Calculated properties

r²SCAN+rVV10 gives C₄H₉Cl₃Sn (space group P2₁/m) an electrons per atom (filled shells, Sn 5s) of 1.2, a band centre from the valence band top (filled shells, Sn 5s) of -6.42 eV, an electrons per atom (filled shells, Sn 5p) of 1.6, an electrons per atom (filled shells, C 2p) of 3.3, an electrons per atom (filled shells, H 1s) of 0.8 and a band centre from the valence band top (filled shells, H 1s) of -4.68 eV. r2SCAN predicts that Na₂CaPbO₄ (space group P2/m) has a hole mass (at 18° from the normal to the bc plane) of 2.4 m_e, a hole mass (along b) of 3.0 m_e and a hole mass (at 18° from c) of 14 m_e. r2SCAN gives Sc₂CuAg₃ (space group P4mm) an interband ε2 (3 eV) of 9.1 and an interband ε2 (5 eV) of 7.1. r2SCAN predicts that Mg₂Pd₅Sb₂ (space group P4/mmm) has an absorption of a small sphere in water (400 to 700 nm) of 18 μm²/μm³ and an absorption of a small sphere in water (700 to 1350 nm) of 3.7 μm²/μm³. r²SCAN+rVV10 predicts that NaGdTe₂ (space group R-3m) has an electron density of states mass of 0.93 m_e, an effective density of conduction states at 300 K of 2.3e+19 per cm³, a distance to the next conduction band of its spin of 0.30 eV, a hole mass of 0.65 m_e, a hole density of states mass of 1.2 m_e and an effective density of valence states at 300 K of 3.1e+19 per cm³. r²SCAN+U+rVV10 gives VBrF (space group C2/m) a mean Bader basin volume (V) of 11.6 Å³, a mean Bader basin volume (Br) of 32.9 Å³ and a mean Bader basin volume (F) of 13.7 Å³. r2SCAN gives Sc4Mg3Bi (space group C2/m) an elastic constant (C44) of 29.7 GPa, an elastic constant (C55) of 25.1 GPa, an elastic constant (C66) of 48.6 GPa, an elastic constant (C15) of -19.0 GPa, an elastic constant (C25) of 9.2 GPa and an elastic constant (C35) of 12.4 GPa. r²SCAN+rVV10 gives AgAlTeS (space group Cc) a field gradient Vzz (Te) of -20.4 ×10²¹ V/m², a field gradient's asymmetry (Te) of 0.69, a field gradient Vzz (S) of 4.33 ×10²¹ V/m², a field gradient's asymmetry (S) of 0.86, a quadrupole coupling size (S) of 7.26 MHz and a highest NQR line (S) of 4.06 MHz. r2SCAN gives Sr₂NiZn₂P₃ (space group P6₃/mmc) an energy of formation of -0.9 eV/atom. r2SCAN gives V₆Mn₅Ir (space group Immm) an elastic constant (C11) of 234 GPa, an elastic constant (C12) of 63.4 GPa, an elastic constant (C13) of 43.4 GPa, an elastic constant (C22) of 216 GPa, an elastic constant (C23) of 63.3 GPa and an elastic constant (C33) of 228 GPa. r²SCAN+U gives Sr₃Co₂AmO₈ (space group P1) a volume of 13 Å³/atom. r2SCAN predicts that CaHfNi₂ (space group P4/mmm) has a mean Bader basin volume (Ca) of 14.3 Å³, a mean Bader basin volume (Hf) of 14.2 Å³ and a mean Bader basin volume (Ni) of 21.5 Å³. r2SCAN gives Sr₂CaPd₄Ga₃ (space group P-4m2) an interband ε2 (0.5 eV) of 84, an interband ε2 (0.75 eV) of 45, an interband ε2 (1 eV) of 24, an interband ε2 (1.25 eV) of 21, an interband ε2 (1.5 eV) of 18 and an interband ε2 (2 eV) of 9.5. r2SCAN predicts that SrLaMg₁₀ (space group Pmmm) has a states at the Fermi level of 0.54 per eV per atom. HSE06 predicts that Fr₂ThF₆ (space group Immm) has a computed least direct gap of 8.16 eV, a computed band gap with spin-orbit coupling of 7.62 eV and a computed least direct gap with spin-orbit coupling of 7.94 eV. r²SCAN+rVV10 gives Ag₂TeSeS₂ (space group Cmc2₁) an energy above hull of 67 meV/atom, a cohesive energy of 2.97 eV/atom, a density of 5.19 g/cm³ and a formation energy with spin-orbit coupling of -0.010 eV/atom. r²SCAN+rVV10 gives Pu4AsBr5 (space group C2/m) a net moment of 0.0 μB/atom. r2SCAN predicts that BaSr2O3 (space group P-3m1) has a r2SCAN gap without the coupling of 3.18 eV. r2SCAN predicts that La₂PdZrS₅ (space group Cmc2₁) has a nearest neighbours (Pd–S) of 2.36 Å, a nearest neighbours (Zr–S) of 2.46 Å and a nearest neighbours (La–S) of 2.86 Å. HSE06 predicts that BaSrSiO₄ (space group P2₁/m) has a computed least direct gap of 6.32 eV and a computed band gap with spin-orbit coupling of 6.32 eV. r2SCAN predicts that La₄Zn (space group I4/mmm) has a site moments (Zn) of -0.08 μB. r2SCAN gives MgMnAu₄ (space group P4/mmm) (remark: metallic, and in good metals electrons carry most of the heat) a bulk over shear modulus of 4.43, a longitudinal sound speed of 3.32 km/s, a transverse sound speed of 1.38 km/s, a mean sound speed of 1.56 km/s, a Debye temperature of 180 K and a minimum lattice thermal conductivity of 0.51 W/(m K). r²SCAN+rVV10 gives C₁₉H₁₂BrN (space group P-1) a mean electron mass of 4.80 m_e. r2SCAN gives NaLiPtF₆ (space group P-31c) a mean Bader charge (Na) of 0.90 e, a mean Bader charge (Li) of 0.94 e, a mean Bader charge (Pt) of 2.01 e and a mean Bader charge (F) of -0.64 e.